Simulation summary

amorphous SiO2 with 4.1 OH per nm², reaction O-H* + SiH3(NSi2H6) → O-SiH2(NSi2H6)* + H2, 1.45 nm² cell, gas at 10 Pa by transition-state theory on HSE06-D3(BJ)//r²SCAN+rVV10 (remark: r2SCAN+rVV10 missed its lab check on sticking probabilities; one patch of a glass that a learned potential made; the slab has a lower form; with estimated vibrations) => log10 of the rate constant of the reaction from the adsorbed state in s⁻¹ (250 °C) -3.0